When rhombohedral O7PVZr (space group R3, no. 146) is calculated with r2SCAN+U, the E_form is -2.88 eV per atom. When KY(SO4)2 (space group C2) is calculated with r2SCAN, the E_form is -2.26 eV per atom. When MnP-type AsV (space group Pnma, no. 62) (no spin) is calculated with r2SCAN, the E_form is -0.57 eV per atom. When monoclinic CaH2O2 (space group C2/c, no. 15) is calculated with HSE06, the E_form is -1.91 eV per atom. Experimentally, CaH2O2 (portlandite, P-3m1) has a formation enthalpy of -235.8 kcal/mol (298 K).